Crystal & Space group & Method & Result \\
\hline
Ba2W3S8 & P321 & r²SCAN+rVV10 & mean atomic volume 24.6 Å³ per atom \\
RaRhAl4 & Pmma & r2SCAN meta-GGA & B0 57 GPa \\
Li2IrO3 & P-1 & r2SCAN meta-GGA & ΔEf -1.56 eV per atom \\
MnAs4O7 & P1 & r²SCAN+U & shear modulus μ 8 GPa; Young's modulus of elasticity 20 GPa \\